Simulation summary

crystal	space group	system	theory	electron affinity [eV]
In3Ga2P4Sb	Cm	(010) surface, 4.1 Å film	HSE06	3.37